We ran DFT-r2SCAN on Li2BiMnS4 [P2/m] and found that its sizes of spin moments (with spin-orbit coupling, Mn) is 3.93 μB and its net spin moment (with spin-orbit coupling) is 4.00 μB per formula unit.
We ran DFT-r2SCAN on Al₂Pd₅Mg [Pbam, No. 55] and found that its nearest neighbours (Mg–Pd) is 2.58 Å and its nearest neighbours (Pd–Al) is 2.59 Å.
When Sc6NiRh [I4/mmm] is calculated with DFT-r2SCAN, the absorption of a small sphere in water (400 to 700 nm) is 21 μm²/μm³ and the absorption of a small sphere in water (700 to 1350 nm) is 7.5 μm²/μm³.
We ran DFT-r2SCAN on WC-type hafnium monosulfide and found that its nearest neighbours (Hf–S) is 2.61 Å.
We ran DFT-r2SCAN on CaGa2Se4 [Fddd] and found that its distance to the next valence band is 0.00 eV.
When CrYSe₃ [Pnma, No. 62] is calculated with DFT-r2SCAN, the distance to the next valence band of its spin is 0.25 eV.
We ran r2SCAN+rVV10 on BiSnCs [P6₃mc, No. 186] and found that its mean electron effective mass is 0.26 m_e.
We ran DFT-HSE06 on MnMg₃O₄ [Pm3̄m, No. 221] and found that its calculated least direct gap is 3.74 eV.
When Fe10GaB3 [Fm-3m] is calculated with DFT-r2SCAN, the states at the Fermi level is 0.41 per eV per atom.
We ran DFT-r2SCAN on LaMg5Ge2 [Immm] and found that its nearest neighbours (Mg–Ge) is 2.75 Å and its nearest neighbours (La–Ge) is 3.20 Å.
When AuAgPd [I4mm, No. 107] is calculated with DFT-r2SCAN, the mean Bader charge (Pd) is -0.05 e, the mean Bader charge (Ag) is 0.18 e and the mean Bader charge (Au) is -0.13 e.
When Sc6Ni2Si [Immm] is calculated with DFT-r2SCAN, the interband ε2 (3 eV) is 12 and the interband ε2 (5 eV) is 7.5.
We ran r2SCAN+U+rVV10 on ordered Cs₀.₅K₀.₅MnCl₃ [C2/c, No. 15] and found that its electrons per atom (filled shells, Cs 5p) is 6.0, its band centre from the valence band top (filled shells, Cs 5p) is -6.24 eV, its electrons per atom (filled shells, K 3p) is 6.0, its band centre from the valence band top (filled shells, K 3p) is -11.18 eV, its electrons per atom (filled shells, Mn 3d) is 5.2 and its band centre from the valence band top (filled shells, Mn 3d) is -2.25 eV.
When ZnMn₃CN [P3̄m1, No. 164] is calculated with DFT-r2SCAN, the formation energy is -0.23 eV/atom.
We ran DFT-r2SCAN on CaHf2Pd9 [P4/mmm] and found that its shear modulus is 71.5 GPa, its Young's modulus is 186 GPa, its Poisson ratio is 0.30, its density is 11.6 g/cm³, its hydrostatic bulk modulus is 154 GPa and its universal anisotropy index is 0.28.
When PuUK₂N₄ [P2/m, No. 10] is calculated with DFT-r2SCAN, the electrons per atom (filled shells, Pu 6d) is 1.7, the band centre from the valence band top (filled shells, Pu 6d) is -2.84 eV, the electrons per atom (filled shells, Pu 5f) is 5.0, the band centre from the valence band top (filled shells, Pu 5f) is -1.02 eV, the electrons per atom (filled shells, N 2p) is 3.9 and the band centre from the valence band top (filled shells, N 2p) is -2.36 eV.
When Sr2Sn3O8 [C2/m] is calculated with DFT-r2SCAN, the mean electron effective mass is 0.37 m_e.
We ran DFT-r2SCAN on CaLa2Co2 [Cmmm] and found that its elastic constant (C11) is 59.5 GPa, its elastic constant (C12) is 19.6 GPa, its elastic constant (C13) is 19.6 GPa, its elastic constant (C22) is 22.7 GPa, its elastic constant (C23) is 16.8 GPa and its elastic constant (C33) is 55.6 GPa.
When NpTlH₂Cl₈ [P1̄, No. 2] is calculated with r2SCAN+rVV10, the electron density of states mass is 11 m_e, the effective density of conduction states at 300 K is 8.8e+20 per cm³, the distance to the next conduction band of its spin is 0.01 eV, the hole density of states mass is 16 m_e, the effective density of valence states at 300 K is 1.6e+21 per cm³ and the distance to the next valence band of its spin is 0.28 eV.
When GaY₄PSe₂ [P2/m, No. 10] is calculated with DFT-r2SCAN, the volume is 24.3 Å³/atom.
When PdGaRhO6 [P42nm] is calculated with DFT-r2SCAN, the mean electron effective mass is 4.50 m_e.
When InY₂La [P4/mmm, No. 123] is calculated with DFT-r2SCAN, the volume is 31.2 Å³/atom.
We ran DFT-r2SCAN on PtPd₄Y [C2/m, No. 12] and found that its formation energy is -0.61 eV/atom.
We ran DFT-r2SCAN on GaZn₃Rh₂Ca₂ [Cm, No. 8] and found that its permittivity at 633 nm (ε1) is -7.2 and its permittivity at 633 nm (ε2) is 17.